1. zinc-blende GaAs [F-43m], Cu on Ga's site next to a vacancy of As, charge -1, atom: As with 1 Cu at 2.30 Å and 3 Ga at 2.41 to 2.43 Å, 2.3 Å from the defect: HSE06 ΔSCF on r²SCAN geometries (remark: such values missed their lab check; one k-point can split like atoms by about 0.3 eV) binding-energy shift of the As 3d photoemission peak from its position in the defect-free material -0.75 eV